DFT results

compound	system	method	remark	result
amorphous Si2N2O with 1.7 NH2, 3.4 OH and 3.4 NH per nm²	reaction O-H* + B2H6 → O-BH2* + BH3* + H2 (with further changes of bonds), 1.18 nm² cell	r2SCAN+rVV10	not checked against measurements; its edge-sharing tetrahedra may be unusually reactive; one patch of a glass that a learned potential made; other bonds change too; the slab has a lower form	reaction energy to the fully separated products, referenced to the separated reactants -0.33 eV
a-SiO2 slab with 4.1 OH per nm² following Mo(CO)6 → Mo(CO)5(ads) + CO(g)	reaction Mo(CO)5* + H2 → Mo(CO)4(H2)* + CO, 1.45 nm² surface unit cell	rev-vdW-DF2//r2SCAN+rVV10	not checked against measurements; one patch of a glass that a learned potential made; the slab has a lower form	reaction energy to the adsorbed products, relative to the separated reactants 0.85 eV; reaction energy to the fully separated products, referenced to the separated reactants 0.95 eV; reaction energy for desorption of the gaseous product 0.10 eV